Crystal, Symmetry, Functional, Lowest q = 0 optical phonon frequency ν_opt (minus sign if imaginary) [1/cm]
cubic TiSiO₄, #216, DFT-PBEsol, 18.81